First-principles data

Formula  Space group  System  Functional  Remark  Result
MgO  Fm-3m  Nb on Mg's site, charge +1, spin 1, about D4h symmetry, nucleus: Nb with 6 O at 2.11 to 2.18 Å, part of the defect and with the most spin  HSE06 hybrid DFT  -  net spin on the atom (in its Voronoi cell) 1.502 electrons; net s spin on the atom (in its PAW sphere) 0.010 electrons; net p spin on the atom (in its PAW sphere) 0.011 electrons; net d spin on the atom (in its PAW sphere) 1.464 electrons
ordered In₀.₅Al₀.₅P  P4̄m2, #115  substitutional Zn on the In site, with the pure elements as reservoirs  rev-vdW-DF2 with HSE06 band edges  not checked against measurements  formation energy with Fermi level in mid gap -0.10 eV; most stable charge with Fermi level in mid gap -1 e